Simulation summary

monoclinic Cd2P2O7 [C2/m] | PW91 (remark: doubtful: it includes the strain energy of another functional's geometry) | energy of formation -1.98 eV/atom